Computed values

La8As3NTe4 (No. 166); r2SCAN+rVV10; resistivity times mean free path along worst axis: 52.9 ×10⁻¹⁶ Ω m²
ZrIrSn (F-43m); r²SCAN; bulk modulus: 152 GPa
ZnTe (F-43m); r2SCAN shifted to the HSE06 gap + spin-orbit coupling; direct absorption at 589 nm: 0.67 per μm; efficiency of an ideal solar cell 0.5 μm thick by direct absorption: 18.7 %
K2OsO4 (potassium osmate) (No. 12); r²SCAN; nearest neighbours (Os–O): 1.79 Å; nearest neighbours (K–O): 2.68 Å
C20H16N14Ni (No. 2); r2SCAN+rVV10; energy above hull: 324 meV/atom; cohesive energy: 5.02 eV/atom; density: 1.63 g/cm³
BaNb2O6 (barium metaniobate) (No. 162); r²SCAN; hole mass (in the ab plane): 1.2 m_e; hole mass (along c): 1.5 m_e
NaCuO (sodium copper oxide) (No. 139); HSE; calculated band gap: 2.69 eV
ScFe2P2 (scandium iron phosphide) (No. 139); r²SCAN; formation energy: -0.85 eV/atom
TlCaTiBr6 (thallium calcium titanium bromide) (No. 15); r2SCAN+U+rVV10 shifted to the HSE06 gap; calculated onset above band gap: 0.12 eV; onset of direct absorption at 10 per μm: 3.96 eV; direct absorption at 589 nm: 0.00 per μm; efficiency of an ideal solar cell 0.5 μm thick by direct absorption: 6.1 %
RbTl2V3F12 (rubidium thallium vanadium fluoride) (No. 166); r2SCAN+U; field gradient Vzz (V): 6.95 ×10²¹ V/m²; field gradient's asymmetry (V): 0.86; quadrupole coupling size (V): 8.74 MHz; highest NQR line (V): 1.72 MHz
NaNb2PS10 (No. 15); r2SCAN+rVV10; field gradient Vzz (Na): -1.07 ×10²¹ V/m²; field gradient's asymmetry (Na): 0.62; quadrupole coupling size (Na): 2.70 MHz; highest NQR line (Na): 1.43 MHz; field gradient Vzz (P): 1.99 ×10²¹ V/m²; field gradient's asymmetry (P): 0.68
Ag3Zn intermetallic (No. 59); r²SCAN; unscreened plasma energy of free electrons: 8.46 eV; least unscreened plasma energy over polarisations: 7.87 eV; plasmonic quality −ε1/ε2 at 633 nm: 5.0; sunlight absorbed by an opaque piece: 11 %; daylight through a 10 nm film: 43 %; width of hyperbolic range: 0.00 eV
Co6Zn5Ge (cobalt zinc germanide) (No. 10); r²SCAN; magnetic moment: 0.76 μB/atom
SrCaCu2As2 (P-3m1); r2SCAN + spin-orbit coupling; r2SCAN gap with the coupling: 0.08 eV
K2CdFeF6 (potassium cadmium iron fluoride) (No. 139); r2SCAN+U; formation energy: -2.74 eV/atom
TiPtZn intermetallic (No. 63); r²SCAN; formation energy: -0.79 eV/atom